Calculated properties

| crystal | symmetry | case | functional | remark | result | observed |
|---|---|---|---|---|---|---|
| orthorhombic MoO$_2$Cl$_2$ | Cmc2$_1$ | - | r²SCAN+D4 | - | atomic volume 20.9 A^3/atom | - |
| ScGaO3 | P63/mmc | - | r2SCAN | - | static dielectric constant ε$_0$ 22.9 | - |
| orthorhombic Sn$_2$RbBrF$_4$ | Fmm2 | - | r²SCAN+rVV10 | - | atomic volume 21.3 A^3/atom | - |
| TiV2B4C | R-3m | - | r2SCAN | - | density ρ 5.09 g cm⁻³; energy above the lowest-energy combination of other phases 67 meV per atom; atomisation energy per atom 6.61 eV atom⁻¹; DOS at the Fermi level 0.50 per eV per atom | - |
| alpha-TaBiO$_4$ | - | temperature: 300 | Boltzmann equation in r²SCAN | - | average lattice thermal conductivity at 300 K (r2SCAN) 3.43 W m-1 K-1; lowest principal lattice thermal conductivity at 300 K from the phonon Boltzmann equation with r2SCAN force constants 3.05 W m-1 K-1; κ$_L$ anisotropy (max/min) at 300 K from the r²SCAN phonon BTE 1.36; mode-averaged phonon linewidth normalized by frequency at 300 K with the r2SCAN meta-GGA 2.8 %; proportion of κ$_L$ due to wave-like phonon tunnelling at 300 K (Boltzmann equation, r2SCAN) 17 % | - |
| orthorhombic Cs$_2$Te | Pnma | - | HSE06 | - | calculated E$_g$ (direct) 2.65 eV | band gap = 3.3 eV |
| MgIn2F4 | I4/mmm | - | r2SCAN | - | atomic volume 16.5 A^3/atom | - |
| Rb2GeSe3 | C2/m | - | r2SCAN | - | net spin moment 0.00 μB/atom | - |
| ScTaO4 | C2/m | temperature: 300 | PBEsol | - | four-phonon scattering fraction for heat-carrying phonons at 300 K (BTE, PBEsol) 6 %; mean free path at which the normalised cumulative κ$_{ph}$ reaches 0.5 at 300 K in PBEsol BTE calculations 47.9 nm | - |
| marcasite-type OsP2 | Pnnm | temperature: 300 | Boltzmann equation in PET-MAD, on a structure that the potential relaxed and DFT didn't | - | average lattice thermal conductivity at 300 K from the Boltzmann transport equation with a machine-learned potential 36.47 W m-1 K-1; MLIP-BTE lattice thermal conductivity κ$_L$ in the best-conducting direction at 300 K 37.61 W m-1 K-1; κ$_L$ along the lowest-κ direction at 300 K (MLIP, BTE) 35.49 W m-1 K-1; κ$_L$,max/κ$_L$,min at 300 K (MLIP, BTE) 1.06; directionally averaged lattice thermal conductivity κ$_L$ of the isotopically pure crystal at 300 K from the phonon BTE with an ML potential 37.16 W m-1 K-1; mean relative phonon linewidth at 300 K (BTE, machine-learning potential) 0.6 % | - |
| orthorhombic TiNa$_2$Se$_2$S | Pmmn | - | r²SCAN+rVV10 | - | calculated VBM–CBM gap 1.49 eV | - |
| Mg2AuAl3 | P63/mmc | - | r²SCAN, for the best-conducting or the mean polarisation | - | lowest plasmon resonance energy (max-conductivity or avg. polarization) 13.88 eV | - |
| tetragonal SrAsBr | P4mm | - | r²SCAN+rVV10 | - | net spin moment 0.00 μB/atom | - |
| tetragonal InBi$_2$O$_4$Br | P4/mmm | - | r2SCAN | - | E$_f$ -1.45 eV atom⁻¹ | - |
| orthorhombic NbGaPb$_2$O$_6$ | Amm2 | start: r²SCAN | G0W0@r²SCAN | - | minimum direct band gap E$_g$ (G0W0 on r2SCAN) 3.70 eV; lowest direct bandgap relative to the fundamental bandgap (one-shot GW from r2SCAN) 0.00 eV | - |
| monoclinic Lu$_4$B$_2$O$_{15}$C$_3$ | C2/c | - | r2SCAN | - | density ρ 5.69 g cm⁻³; atomisation energy per atom 6.71 eV atom⁻¹ | - |
| Al1 Cl3 | C2/m, no. 12 | - | r²SCAN+rVV10 | - | calculated VBM–CBM gap 5.79 eV | - |
| monoclinic Ti$_2$O$_7$C$_2$ | C2/m | - | r²SCAN+D4 | without LO-TO splitting | highest-frequency Γ mode without LO–TO splitting 1710 cm-1 | - |
| trigonal PdKIO$_6$ | P312 | - | r²SCAN+rVV10 | - | atomic volume 15.1 A^3/atom | - |
| rhombohedral BiLiS$_2$ | R-3m | - | r²SCAN+rVV10 | - | E$_f$ -0.87 eV atom⁻¹ | - |
| cubic InAg$_2$Y | Fm-3m | - | PBEsol | - | phonon-limited resistivity along the most conductive direction at 300 K 20.38 μΩ-cm; ratio of the largest to the smallest principal resistivity 1.00; Ziman resistivity ρ$_e$-ph at T = 77 K 4.39 μΩ-cm; temperature coefficient of resistivity (TCR) due to electron-phonon scattering at 300 K 0.34 % per K; τ$_{Drude}$(300 K) 10.0 fs; ħω_p (PBEsol) 4.91 eV | - |
| Mn2Pd4InSn | R-3m | - | r2SCAN | - | rms Fermi velocity 8.18 10⁵ m/s; ω$_p$↑² − ω$_p$↓² (↑ majority spin, ↓ minority spin) 13.3 eV² | - |
| orthorhombic Co$_2$BaGe$_2$O$_7$ | Pnma | - | r2SCAN | - | E$_f$ -1.83 eV atom⁻¹ | - |
| monoclinic Ba$_2$As$_3$P$_4$I | P2$_1$/m | temperature: 300 | Boltzmann equation in PET-MAD, on a structure that the potential relaxed and DFT didn't | - | average lattice thermal conductivity at 300 K from the Boltzmann transport equation with a machine-learned potential 0.70 W m-1 K-1; MLIP-BTE lattice thermal conductivity κ$_L$ in the best-conducting direction at 300 K 0.75 W m-1 K-1; κ$_L$ along the lowest-κ direction at 300 K (MLIP, BTE) 0.61 W m-1 K-1; κ$_L$,max/κ$_L$,min at 300 K (MLIP, BTE) 1.23; directionally averaged lattice thermal conductivity κ$_L$ of the isotopically pure crystal at 300 K from the phonon BTE with an ML potential 0.70 W m-1 K-1; mean relative phonon linewidth at 300 K (BTE, machine-learning potential) 2.4 % | - |